First-principles data

Within DFT-LDA, a (0001)-oriented alpha-quartz SiO$_2$ surface (P3$_2$21) (5.5 Å film) is found to have an electron affinity of 4.85 eV. When SiO2 (amorphous) is measured, the electron affinity is 0.9 eV (300 K, approximate).
Within HSE06@PBE, the (11-20) surface of ZnSiN2 (R3m) (6.1 Å film) is found to have an electron affinity of 3.72 eV.
A neutral Mo antisite on the S site (next to 2 Mo and 1 W) in a sheet of W$_2$MoS$_6$ (27-atom cell) was studied in r2SCAN meta-GGA (remark: doubtful), where its electron affinity equals 4.99 eV.
A nanosheet of Sb$_4$S$_3$SeTe$_2$ (Pm) (1 layer) was studied in r²SCAN+D4 (remark: doubtful), where its electron affinity equals 4.38 eV.
A sheet of 3R-MoS2 (R3m) (5 layers) was studied in DFT-LDA (remark: doubtful), where its electron affinity equals 4.49 eV. As measured, MoS2 (P63/mmc) has an electron affinity of 4 eV.
A nanosheet of InBr$_3$ (C2/m) (1 layer) was studied in PBEsol+D3, where its electron affinity equals 4.40 eV.
a (100)-oriented In$_2$AlP$_2$As surface (Imm2) (8.3 Å film) was studied in r2SCAN meta-GGA (remark: doubtful: the k-points may have missed a band edge, or a crossing of bands), where its electron affinity equals 3.83 eV.
a (100)-oriented GaAlWO$_6$ surface (P$\bar{4}$2$_1$m) (6.9 Å film) was studied in DFT (PBE), where its electron affinity equals 5.72 eV.
Within rSCAN, a (11$\bar{2}$0)-oriented B$_2$NP surface (R3m) (10.1 Å film) is found to have an electron affinity of 4.74 eV.
Within PBE0@PBE, a nanosheet of Hf$_3$S$_4$Se$_2$ (Cm) (1 layer) is found to have an electron affinity of 4.40 eV.
A nanosheet of Janus SnSSe (P3m1) (3 layers) was studied in r²SCAN+rVV10 (remark: doubtful), where its electron affinity equals 5.10 eV.
a (001)-oriented cotunnite-type ZrO$_2$ surface (6.5 Å film) was studied in DFT (PBEsol), where its electron affinity equals 3.14 eV. Measurements on ZrO2 (phase not stated) find an electron affinity of 2.07 eV.